{"formula": "Mn2IrAl", "sg": "F-43m", "case": "(110) surface, 6.2 Å film", "xc": "DFT (LDA)", "work function Φ [eV]": 4.58}
{"formula": "monoclinic SnGe2Te6 (010)", "sg": "#15", "case": "12.3 Å film", "xc": "DFT (PBEsol)", "work function Φ [eV]": 4.32}
{"formula": "rhombohedral NaSmSe2 (11-20)", "sg": "#166", "case": "4.2 Å film", "xc": "DFT (PBEsol)", "work function Φ [eV]": 4.74}
{"formula": "monoclinic Y2PtGa2 (010)", "sg": "#12", "case": "6.4 Å film", "xc": "r2SCAN+D3(BJ)", "work function Φ [eV]": 3.84}
{"formula": "MgIn8", "case": "(001) film, about 10 Å thick", "xc": "DFT (PBEsol)", "work function Φ [eV]": 3.95}
{"formula": "monoclinic TiV4Cr (010)", "sg": "#12", "case": "6.2 Å film", "xc": "hybrid DFT (HSE06)", "work function Φ [eV]": 4.84}
{"formula": "PtGe2 (platinum digermanide)", "case": "slab cut parallel to the (110) plane, about 11 Å thick, with Ir for the outermost Pt", "xc": "rev-vdW-DF2", "work function Φ [eV]": 4.86}
{"formula": "ScHfIr2", "sg": "I4/mmm", "case": "(100) surface, 4.4 Å film", "xc": "hybrid DFT (HSE06)", "work function Φ [eV]": 3.94}
{"formula": "tetragonal V4MoIr5 (101)", "sg": "#123", "case": "10.8 Å film", "xc": "DFT (r2SCAN)", "work function Φ [eV]": 4.42}
{"formula": "tetragonal TiCuSb (001)", "sg": "#139", "case": "6.7 Å film", "xc": "DFT (PBEsol)", "work function Φ [eV]": 3.73}
{"formula": "rhombohedral Ir2Pd3 (10-11)", "sg": "#166", "case": "4.7 Å film", "xc": "hybrid DFT (HSE06)", "work function Φ [eV]": 5.16}
{"formula": "ScPdAu4", "case": "slab cut parallel to the (010) plane, about 9 Å thick (on the ordered crystal's own axes), with Ag for the outermost Au", "xc": "hybrid DFT (HSE06)", "work function Φ [eV]": 4.25}
{"formula": "tetragonal MgPtIn (110)", "sg": "#107", "case": "14.7 Å film", "xc": "r2SCAN+SOC", "work function Φ [eV]": 4.26}
{"formula": "hexagonal Y3Ir2NiAl3 (10-10)", "sg": "#189", "case": "6.0 Å film", "xc": "DFT (r2SCAN)", "work function Φ [eV]": 3.14}
{"formula": "Hf3ZrCN2", "sg": "R3m", "case": "(11-20) surface, 8.0 Å film", "xc": "DFT (r2SCAN)", "work function Φ [eV]": 3.42}
{"formula": "cubic ScAgZn2 (110)", "sg": "#225", "case": "13.5 Å film", "xc": "r2SCAN+SOC", "work function Φ [eV]": 3.98}
{"formula": "hexagonal NbCu2 (10-10)", "sg": "#194", "case": "8.4 Å film", "xc": "DFT (r2SCAN)", "work function Φ [eV]": 4.12}
{"formula": "Au2Al", "sg": "Cmc21", "case": "(010) surface, 17.7 Å film", "xc": "hybrid DFT (HSE06)", "work function Φ [eV]": 4.73}
{"formula": "tetragonal BaRh2GaAs (100)", "sg": "#107", "case": "6.3 Å film", "xc": "DFT (PBEsol)", "work function Φ [eV]": 3.75}
{"formula": "triclinic LaPd8In2 (010)", "sg": "#2", "case": "6.2 Å film", "xc": "DFT (r2SCAN)", "work function Φ [eV]": 4.58}
{"formula": "tetragonal Ru2Pt2NiAl5 (110)", "sg": "#123", "case": "8.6 Å film", "xc": "DFT (r2SCAN)", "work function Φ [eV]": 4.88}
{"formula": "Ag2In", "case": "slab cut parallel to the (001) plane, about 12 Å thick ({0001} on the underlying hexagonal axes)", "xc": "BEEF-vdW", "work function Φ [eV]": 4.42}
{"formula": "tetragonal SrLa4Ag5 (110)", "sg": "#123", "case": "5.3 Å film", "xc": "DFT (r2SCAN)", "remark": "doubtful: the cells may differ in a second way, such as a distortion that only some of them made, so their differences needn't come from the stated change", "work function Φ [eV]": 2.76}
{"formula": "Sr3Ni3Ga4", "sg": "R3m", "case": "(11-20) surface, 15.4 Å film", "xc": "DFT (PBEsol)", "work function Φ [eV]": 3.03}
{"formula": "hexagonal NbAu2 (10-10)", "sg": "#191", "case": "12.0 Å film", "xc": "r2SCAN+SOC", "work function Φ [eV]": 5.37}
{"formula": "hexagonal KPbBi (10-10)", "sg": "#186", "case": "12.0 Å film", "xc": "DFT (r2SCAN)", "work function Φ [eV]": 3.39}
{"formula": "rhombohedral Ti4C (10-11)", "sg": "#166", "case": "10.3 Å film", "xc": "r2SCAN+D3(BJ)-ATM", "work function Φ [eV]": 3.15}
{"formula": "orthorhombic TaWN2 (110)", "sg": "#36", "case": "4.1 Å film", "xc": "DFT (r2SCAN)", "work function Φ [eV]": 3.42}
{"formula": "orthorhombic CuSn2 (001)", "sg": "#62", "case": "11.7 Å film", "xc": "hybrid DFT (HSE06)", "work function Φ [eV]": 4.56}
{"formula": "tetragonal La2Au2Ga (100)", "sg": "#127", "case": "7.9 Å film", "xc": "TASK", "work function Φ [eV]": 2.44}
{"formula": "trigonal Ca2Ag6Zn (0001)", "sg": "#164", "case": "12.1 Å film", "xc": "hybrid DFT (HSE06)", "work function Φ [eV]": 3.97}
{"formula": "tetragonal Ti2Nb2CN3 (110)", "sg": "#123", "case": "4.3 Å film", "xc": "DFT (r2SCAN)", "work function Φ [eV]": 2.97}